Calculated properties

1. In2O3 (amorphous), O atom (bonded to 3 In; 3.50 Å from the defect) at interstitial H (charge +1; as a hydroxyl; nearest metals In at 2.7 Å, In at 2.7 Å, In at 2.7 Å, In at 2.8 Å and In at 2.9 Å): r2SCAN (remark: not checked against measurements; a learned potential made the glass; without the cell's charged background, about 0.2 eV higher per unit of positive charge; with the core hole its sign may differ) initial-state O 1s core-level binding energy shift relative to the O average in the defect-free film -0.41 eV, initial-state ΔBE(O 1s) vs. the same atom without the defect 0.31 eV
2. gaseous C6H5Br, name: bromobenzene: binary-encounter-Bethe (BEB) theory on Hartree-Fock orbitals with an ωB97M-V threshold (remark: not checked against measurements) total EI cross section (10 eV) 0.238 Å², total EI cross section (12 eV) 1.04 Å², total EI cross section (15 eV) 2.83 Å², total EI cross section (20 eV) 6.20 Å², total EI cross section (30 eV) 11.1 Å², total EI cross section (50 eV) 15.2 Å²
3. gas-phase reaction CdI → Cd + I: a collision-limit estimate on ωB97M-V//PBE0-D3(BJ) (remark: not checked against measurements) log10 k∞ (s⁻¹), upper bound, 200 °C 3.2, log10 k∞ (s⁻¹), upper bound, 300 °C 5.0, log10 k∞ (s⁻¹), upper bound, 400 °C 6.3
4. adsorbate-free α-Al2O3(0001), band of the C-H stretch of CH3 bonded to N (the 3rd highest in wavenumber of 3 such; 2 modes per cell) at the reacting site after the step SiMe3(NMe2) → SiMe3* + NMe2*, 1.4 nm² cell: rev-vdW-DF2 (remark: not checked against measurements; the product may have lower forms) IR band intensity per simulation cell (electric field along the surface normal) 0.7 km/mol
5. a-In–Ga–Zn–O with cation ratio In:Ga:Zn = 2:1:2, In atom (bonded to 5 O at 2.07 to 2.51 Å), defect-free, quenched sample 3: r2SCAN (remark: such values missed their lab check, which had only other elements; a learned potential made the glass; the sign means little, as η is near 1) C_Q (e²qQ/h) of ¹¹⁵In -219 MHz, asymmetry parameter of the nuclear quadrupole interaction 0.92
6. freestanding HfO2 membrane with (110) faces and 6 cation layers, derived from the tetragonal P42/nmc polymorph, indexed on a 3.6 × 3.6 × 5.2 Å cell, with 1 × (O replaced by NH) on each face per 26 Å² cell: r2SCAN+rVV10 (remark: not checked against measurements; the film left that phase as it relaxed, and what it became depends on the search) effective CN in cation plane 1, numbered from the surface inward and averaged over both faces 4.9, effective CN in cation plane 2, numbered from the surface inward and averaged over both faces 6.3, effective CN in cation plane 3, numbered from the surface inward and averaged over both faces 6.6
7. short-circuited NiSi2(001)/ZrO2(001)/NiSi2(001) capacitor with a ferroelectric Pca2_1 film and Si-terminated electrodes, 8 cation planes thick, fluorite-type NiSi2 strained to fit the film, abrupt single-domain model, polarization counted from cubic fluorite, at the interface that the polarization points away from: r2SCAN+rVV10 (remark: not checked against measurements; the electrode is strained by up to 5.8%; an electrode reconstructed) density of atomic contacts across the interface between film-side O and electrode-side Si 7.5 per nm², length of the shortest contact between oxygen in the film and silicon in the electrode 1.67 angstrom, average length of interfacial contacts between O atoms of the film and Si atoms of the electrode 1.67 angstrom, density of atomic contacts across the interface between film-side Zr and electrode-side Si 15.0 per nm², length of the shortest contact between zirconium in the film and silicon in the electrode 3.03 angstrom, average length of interfacial contacts between Zr atoms of the film and Si atoms of the electrode 3.15 angstrom
8. monoclinic HZO (space group Pc, monoclinic), lanthanum substitutional on zirconium (LaZr), polar orthorhombic phase, Hf and Zr in alternate (001) planes, charge 0, spin 1/2, about C1 symmetry, nucleus: Zr with 7 O at 2.02 to 2.28 Å, 2.12 Å from the atom with the most spin: HSE06 (remark: a lower, rearranged state exists) quadrupolar coupling constant of ⁹¹Zr 36.9 MHz, nuclear quadrupole coupling asymmetry η 0.74, Voronoi atomic spin population ρ -0.013 electrons, integrated s spin density inside the atomic PAW sphere -0.003 electrons, d contribution to the site's PAW-sphere spin magnetisation -0.010 electrons
9. surface reaction cyclo[CCHCHCHCH](ads) → cyclo[CCCHCHCH](ads) + H(ads) on Mo(110): optB88-vdW//rev-vdW-DF2 (remark: the same calculation in rev-vdW-DF2 missed its lab check) activation energy (Ea) relative to the adsorbed reactant state 0.62 eV
10. CH2CCH* + O* → CH2CC* + OH* step on the (111) surface of Cu: rev-vdW-DF2 C–H distance in the transition state, breaking bond 1.31 angstrom, d(H–O) at the transition state for the incipient bond 1.34 angstrom, imaginary frequency of the transition state (magnitude, rigid slab) 1407 cm⁻¹, Bader charge on the adsorbate in the transition state (net) -1.29 e, ZPE(TS) − ZPE(reactant state) -0.12 eV
11. the reaction Ru(dmbd)(CO)* → Ru(dmbd)* + CO* on Ru(0001), dmbd: 2,3-dimethylbutadiene: harmonic transition-state theory on optB88-vdW//rev-vdW-DF2 (remark: the same calculation in rev-vdW-DF2 missed its lab check on barriers) 200 °C forward rate constant, log10(k/s⁻¹) 10.5, 300 °C forward rate constant, log10(k/s⁻¹) 11.1, 400 °C forward rate constant, log10(k/s⁻¹) 11.4, log10 of the reverse reaction rate per site in s⁻¹ at unit coverages and 300 °C 9.2
12. organosilicate glass (SiCOH) with two methyl groups to three Si (modelled as Si27C18O45H54), reaction Si-O + H2S → Si-SH + H-O of one molecule with one Si-O bond, at one 1.62 Å bond picked as typical, with the attacked Si bonded to 3 O and 1 C, and the leaving O to 2 Si at an angle of 150° to the bond: r2SCAN+rVV10 (remark: not checked against measurements; the glass is a bond-switching model) insertion energy of the intact molecule from the gas phase to a site beside the bond in the empty glass -0.35 eV